At the r2SCAN meta-GGA level, interstitial Pd in Ti2AlC (P63/mmc) (remark: not checked against measurements) shows an E_sol(Pd) vs. bulk Pd of -0.26 eV.

At the r2SCAN meta-GGA level, substitutional hafnium on the silicon site (Hf_Si) in WSi2 (I4/mmm, tetragonal) (chemical potentials bounded by the elemental phases or spontaneous vacancy formation, competing compounds not considered) (remark: not checked against measurements; may not be converged with the cell's size) shows a solution energy of Hf under W-rich conditions, relative to bulk Hf of 1.51 eV and a solution energy of Hf under Si-rich conditions, relative to bulk Hf of 1.98 eV.

At the PBEsol on r2SCAN geometries level, an Ge atom dissolved interstitially in amorphous Zr2Al2O7 (charge state 0, ground-state site in each structural model, averaged over models) (remark: not checked against measurements; a learned potential made the glass) shows a solution energy with bulk germanium as the reference state of 2.55 eV and an E_sol (ref. free Ge atom) of -1.60 eV.

According to PBEsol on r2SCAN geometries, an Zr atom dissolved interstitially in amorphous TaB2 (inserted into the largest voids, then relaxed, average over sites) (remark: not checked against measurements; a learned potential made the glass) has a solution energy with bulk zirconium as the reference state of -0.85 eV.

According to RPBE on r2SCAN geometries, K on Ta's site in TaC (Fm-3m) (remark: not checked against measurements) has a dissolution energy of K with elemental bulk K and Ta as reference states of 6.85 eV.

At the HSE06 on r2SCAN geometries level, an K atom dissolved interstitially in amorphous TeO2 (charge state q = +1, electron chemical potential at midgap, average over the cells' most stable sites) (remark: not checked against measurements; a learned potential made the glass) shows an E_sol (ref. free K atom) of -2.98 eV.

According to r2SCAN meta-GGA, an interstitial boron atom (B_i) in RuO2 (P42/mnm, tetragonal) (lowest-energy site, B coordinated by 4 O, relative to α-rhombohedral B) (remark: not checked against measurements; run without spin, though r2SCAN would give the crystal moments) has an E_sol (no ZPE) of -2.07 eV.

According to r2SCAN meta-GGA, the V_Ti–F complex in Ti5Si3 (P63/mcm, hexagonal) (lowest-energy Ti site, F with 5 Ti neighbours, energy includes V_Ti formation, referenced to gaseous F2 and elemental Ti) (remark: not checked against measurements; a site further from the vacancy may bind it more) has an E_sol (no ZPE) of -1.28 eV and a ZPE-corrected solution energy of -1.26 eV.

At the RPBE on r2SCAN geometries level, Ta on Si's site in ZrSi2 (Cmcm) (the lowest of the inequivalent sites, rich limits set by the pure elements or spontaneous vacancies, ignoring other compounds) (remark: not checked against measurements) shows a solution energy of Ta under Zr-rich conditions, relative to bulk Ta of 0.78 eV and a solution energy of Ta under Si-rich conditions, relative to bulk Ta of 1.61 eV.

According to PBEsol on r2SCAN geometries, Mn on Nb's site in NbAl3 (I4/mmm) (remark: not checked against measurements) has a dissolution energy of Mn with elemental bulk Mn and Nb as reference states of 1.30 eV.

According to optB86b-vdW on r2SCAN geometries, Y on Ni's site in Ni3Si (Pm-3m) (rich limits set by the pure elements or spontaneous vacancies, ignoring other compounds) (remark: not checked against measurements) has a solution energy of Y under Ni-rich conditions, relative to bulk Y of 1.94 eV and a solution energy of Y under Si-rich conditions, relative to bulk Y of 1.34 eV.

At the optB86b-vdW on r2SCAN geometries level, substitutional beryllium on the silicon site (Be_Si) in NiSi2 (Fm-3m, cubic) (remark: not checked against measurements) shows a dissolution energy of Be with elemental bulk Be and Si as reference states of -0.52 eV.

According to optB86b-vdW on r2SCAN geometries, substitutional gallium on the carbon site (Ga_C) in W2C (P-31m, trigonal) (lowest-energy inequivalent site, rich limits bounded by the elemental phases or spontaneous vacancy formation, competing compounds not considered) (remark: not checked against measurements) has a solution energy of Ga under W-rich conditions, relative to bulk Ga of 4.57 eV and a solution energy of Ga under C-rich conditions, relative to bulk Ga of 4.73 eV.

According to DD-PBE0 on r2SCAN geometries, an Mo atom dissolved interstitially in amorphous MgSiO3 (charge state 0, ground-state site in each structural model, averaged over models) (remark: not checked against measurements; a learned potential made the glass) has an E_sol (ref. free Mo atom) of -1.12 eV.

According to RPBE on r2SCAN geometries, an extra P atom in amorphous Ta50N32O18 (relaxed from the largest voids, mean over sites) (remark: not checked against measurements; a learned potential made the glass; the glass settled further at some sites) has a solution energy with bulk phosphorus as the reference state of -0.53 eV.

According to PBEsol on r2SCAN geometries, Pd on Al's site in IrAl (Pm-3m) (remark: not checked against measurements; may not be converged with the cell's size) has a dissolution energy of Pd with elemental bulk Pd and Al as reference states of 1.93 eV.

At the r2SCAN meta-GGA level, substitutional tin on the silicon site (Sn_Si) in TiSi2 (Cmcm, orthorhombic) (most favorable crystallographically distinct site) (remark: not checked against measurements) shows a dissolution energy of Sn with elemental bulk Sn and Si as reference states of 1.28 eV.

According to PBEsol on r2SCAN geometries, an extra Mg atom in amorphous Mo2C (relaxed from the largest voids, mean over sites) (remark: not checked against measurements; a learned potential made the glass) has a solution energy with bulk magnesium as the reference state of 1.77 eV.

According to r2SCAN meta-GGA, substitutional silver on the titanium site (Ag_Ti) in TiTaN2 (I41/amd, tetragonal) (alloy with an ordered atomic arrangement) (remark: not checked against measurements) has a dissolution energy of Ag with elemental bulk Ag and Ti as reference states of 5.47 eV.

According to r2SCAN on r2SCAN+rVV10 geometries, one Ne atom in TiSi2O6 glass (min.-energy site, 1 cell, d(center–nearest atom) = 3.03 Å in pristine glass, min. contact d(Ne···O) = 3.03 Å) (remark: not checked against measurements; a learned potential made the glass) has an incorporation energy relative to the isolated gas species (negative if bound) of -0.07 eV.

According to r2SCAN meta-GGA, interstitial Sb in IrO2 (P42/mnm) (remark: not checked against measurements; it pushes an atom of Ir off its site) has an E_sol(Sb) vs. bulk Sb of 4.93 eV.

According to PBEsol on r2SCAN geometries, substitutional sodium (Na_Hf) in Hf (P63/mmc, hexagonal) (remark: not checked against measurements) has an E_sol(Na) vs. bulk Na of 1.88 eV.

According to RPBE on r2SCAN geometries, substitutional scandium on the titanium site (Sc_Ti) in TiN (Fm-3m, cubic) (chemical potentials bounded by the elemental phases or spontaneous vacancy formation, competing compounds not considered) (remark: not checked against measurements) has a solution energy of Sc under Ti-rich conditions, relative to bulk Sc of -1.28 eV and a solution energy of Sc under N-rich conditions, relative to bulk Sc of -3.04 eV.

At the PBEsol on r2SCAN geometries level, substitutional yttrium on the aluminum site (Y_Al) in OsAl (Pm-3m, cubic) (remark: not checked against measurements) shows a dissolution energy of Y with elemental bulk Y and Al as reference states of 1.95 eV.

According to r2SCAN+rVV10 on r2SCAN geometries, a single Bi atom inserted into an amorphous SiN:H network with 20 at.% H (charge state q = +3, electron chemical potential at midgap, average over the cells' most stable sites) (remark: not checked against measurements; the glass is a bond-switching model; the guest binds to a flaw of the glass in some cells) has a solution energy with bulk bismuth as the reference state of 5.17 eV and an E_sol (ref. free Bi atom) of 2.63 eV.

According to RPBE on r2SCAN geometries, substitutional ruthenium on the titanium site (Ru_Ti) in TiSi (Pnma, orthorhombic) (chemical potentials bounded by the elemental phases or spontaneous vacancy formation, competing compounds not considered) (remark: not checked against measurements) has a solution energy of Ru under Ti-rich conditions, relative to bulk Ru of 1.41 eV and a solution energy of Ru under Si-rich conditions, relative to bulk Ru of -0.06 eV.

At the RPBE on rescaled r2SCAN geometries level, the V_C–N complex in WC (P-6m2, hexagonal) (N coordination: 6 W + 2 C, incl. E_f of the C vacancy, μ_N from N2(g), μ_C from elemental C) (remark: not checked against measurements) shows an E_sol (no ZPE) of -0.56 eV and a solution energy including r2SCAN zero-point energy of -0.54 eV.

At the RPBE on rescaled r2SCAN geometries level, N trapped at a vacancy of Ta in Ta2AlC (P63/mmc) (N next to 3 Al and 1 Ta, including the vacancy's formation, N taken from NH3 with release of H2, removed Ta referred to the pure element) (remark: not checked against measurements; a site further from the vacancy may bind it more) shows an E_sol (no ZPE) of 3.54 eV and a solution energy including r2SCAN zero-point energy of 3.15 eV.

According to RPBE on r2SCAN geometries, V on Si's site in NbSi2 (P6222) (remark: not checked against measurements) has a dissolution energy of V with elemental bulk V and Si as reference states of 1.47 eV.

At the DD-PBE0 on r2SCAN geometries level, an extra Sr atom in amorphous SiBCN with 8% H (charge +2, Fermi level at mid-gap, mean over cells' lowest sites) (remark: not checked against measurements; the glass is a bond-switching model; the guest binds to a flaw of the glass in some cells; the glass settled further in some cells) shows an E_sol (ref. free Sr atom) of -3.54 eV.

According to optB86b-vdW on r2SCAN geometries, substitutional manganese on the nitrogen site (Mn_N) in Nb2N (P-31m, trigonal) (lowest-energy inequivalent site, rich limits bounded by the elemental phases or spontaneous vacancy formation, competing compounds not considered) (remark: not checked against measurements) has a solution energy of Mn under Nb-rich conditions, relative to bulk Mn of 3.23 eV and a solution energy of Mn under N-rich conditions, relative to bulk Mn of 6.38 eV.

According to r2SCAN+rVV10, one N2 molecule in Hf2Si2O5N2 glass (min.-energy site, 1 cell, d(center–nearest atom) = 2.39 Å in pristine glass, min. contact d(N···Hf) = 2.45 Å) (remark: not checked against measurements; a learned potential made the glass) has an incorporation energy relative to the isolated gas species (negative if bound) of 0.02 eV and a zero-point correction to the dissolution energy of 0.07 eV.